Calculated properties

5-ML WS₂ with AbA/CaC/AcA/CbC/BcB interlayer registry, sites lettered from the bottom, anions in capitals | DFT-LDA (remark: not checked against measurements) | Δz between the facing atomic planes of layers 1 and 2 (bottom layer = 1): 2.938 Å | Δz between the facing atomic planes of layers 2 and 3 (bottom layer = 1): 2.953 Å | Δz between the facing atomic planes of layers 3 and 4 (bottom layer = 1): 2.941 Å | Δz between the facing atomic planes of layers 4 and 5 (bottom layer = 1): 2.947 Å
5-layer stack of MoS2 in AbA CaC AcA BaB AbA stacking, sites lettered from the bottom, anions in capitals | rev-vdW-DF2 (remark: not checked against measurements) | Δz between the facing atomic planes of layers 1 and 2 (bottom layer = 1): 3.018 Å | Δz between the facing atomic planes of layers 2 and 3 (bottom layer = 1): 3.040 Å | Δz between the facing atomic planes of layers 3 and 4 (bottom layer = 1): 3.017 Å | Δz between the facing atomic planes of layers 4 and 5 (bottom layer = 1): 3.042 Å
3-layer stack of BN in Ab Bc Cb stacking, sites lettered from the bottom, anions in capitals | optB86b-vdW (remark: not checked against measurements) | Δz between the facing atomic planes of layers 1 and 2 (bottom layer = 1): 3.260 Å | Δz between the facing atomic planes of layers 2 and 3 (bottom layer = 1): 3.276 Å